Simulation summary

[rev-vdW-DF2] h-BN (monolayer, free-standing), defect: Co_B: favored charge state with the Fermi energy at the gap centre = 0.00 e